Calculated properties

1. cubic perovskite CsCaBr3 in Pm-3m: PBE+D3(BJ) ΔH_f -2.2 eV/atom
2. TiAgRhRu in F4̄3m: DFT (LDA) ΔH_f -0.1 eV/atom
3. Na₂Rb in P3̄m1: AM05 (remark: doubtful: it includes the strain energy of another functional's geometry) ΔH_f 0.1 eV/atom
4. W₂Nb in I4/mmm: DFT (LDA) ΔH_f -0.1 eV/atom
5. CdCo2Ge in Fm-3m: DFT (r2SCAN) ΔH_f 0.3 eV/atom
6. GeSnC2 in P-4m2: DFT (PBEsol) ΔH_f 0.6 eV/atom
7. NaAs3 in R-3m: DFT (PBEsol) ΔH_f 0.4 eV/atom
8. In₂BAsSb₂ in I4̄m2: DFT (LDA) ΔH_f 0.2 eV/atom
9. Ag₂SrSi₂ in I4/mmm: DFT (r2SCAN) ΔH_f -0.3 eV/atom
10. CaCP₂ in R3̄m: AM05 ΔH_f 0.0 eV/atom
11. AlWTiC in P6₃mc: MACE-MPA-0 (machine-learned potential) ΔH_f -0.5 eV/atom
12. vacancy-ordered double perovskite cesium hexabromostannate: optB88-vdW ΔH_f -1.6 eV/atom
13. Zr₂HfN₃ in I4/mmm: PET-OMAD-S (machine-learned potential) ΔH_f -2.0 eV/atom
14. GaBP₂ in P3m1: PBEsol+D3(BJ) ΔH_f -0.1 eV/atom
15. half-Heusler SnCuMg: DFT (LDA) ΔH_f -0.2 eV/atom
16. NiAs-type lanthanum monoiodide: DFT (PBE) ΔH_f -1.4 eV/atom
17. BaAgAs in P6̄m2: DFT (LDA) ΔH_f -0.8 eV/atom
18. TiWC₂ in Pmm2: revPBE (remark: doubtful: it includes the strain energy of another functional's geometry) ΔH_f -0.1 eV/atom
19. NaP₃ in R3̄m: DFT (r2SCAN) (remark: doubtful: it relaxed to a cell whose proportions differ from the given one's by over 8%) ΔH_f 0.2 eV/atom
20. KS₃Br in R3m: SevenNet-l3i5 (machine-learned potential) ΔH_f -0.3 eV/atom
21. W3Mo in P42/mmc: DFT (PBE) ΔH_f 0.1 eV/atom
22. InPdAu in F4̄3m: DFT (PBE) ΔH_f -0.1 eV/atom
23. TiSiN in I4̄m2: DFT (PBEsol) ΔH_f -0.7 eV/atom
24. Be₂CaP₂ in P3̄m1: PET-OMat-S (machine-learned potential) ΔH_f -0.8 eV/atom
25. AuPdSiSb in P3m1: WC ΔH_f -0.1 eV/atom
26. MoSiAs in P4/nmm: DFT (PBEsol) ΔH_f -0.3 eV/atom
27. hafnium germanate (HfGeO₄) in Cmmm: MS2 ΔH_f -2.7 eV/atom
28. TiNbMoAl5 in P4/mmm: DFT (PBE) (remark: doubtful: it includes the strain energy of another functional's geometry) ΔH_f -0.3 eV/atom
29. Hf2Ge in I4/mcm: PET-OMAD-S (machine-learned potential) ΔH_f -0.7 eV/atom
30. Ga₃InAs₄ in P4̄m2: LAK ΔH_f -0.5 eV/atom
31. In₂GaP₃ in P3m1: DFT (LDA) ΔH_f -0.2 eV/atom
32. In₂Ti in P4/mmm: DFT (LDA) (remark: doubtful: it includes the strain energy of another functional's geometry) ΔH_f -0.1 eV/atom